| crystal | symmetry | theory | remark | ΔH$_{mix}$ relative to SnGeSe$_3$ (P21/c) and SnSiSe$_3$ (P21/c) [meV atom⁻¹] |
|---|---|---|---|---|
| monoclinic ordered SnSi$_{0.5}$Ge$_{0.5}$Se$_3$ | P2$_1$ | LDA | doubtful: it includes the strain energy of another functional's geometry | -2.022 |